Computed values

HSE06 run on SrBe3O4 (P-62c) finished: E_f = -2.86 eV/atom
r2SCAN run on Hf2Zr3Sb4 (P63/mcm) finished: E_f = -0.68 eV/atom
r2SCAN+rVV10 run on Zr2Br3Cl3 (P-62m) finished: E_f = -1.84 eV/atom
PBE run on Y4PtGa12 (Im-3m) finished: E_f = -0.63 eV/atom
r2SCAN+D4 run on Al2TaO5F (Pmn21) finished: E_f = -3.30 eV/atom
r2SCAN run on PmHg7 (Fm-3m) finished: E_f = -0.17 eV/atom
r2SCAN run on SrMnCuGe2 (P42/mmc) finished: E_f = -0.45 eV/atom
r2SCAN run on Ni2BeSi (Fm-3m) finished: E_f = -0.52 eV/atom
r2SCAN+rVV10 run on PbMgGe2O6 (C2/c) finished: E_f = -2.04 eV/atom
r2SCAN run on Ti6Pd2Cd (I4/mmm) finished: E_f = -0.32 eV/atom
r2SCAN+rVV10 run on NaNi2AlO6 (Cm), non-spin-polarized finished: E_f = -1.70 eV/atom
r2SCAN run on Mg2ReO4 (Imm2) finished: E_f = -2.37 eV/atom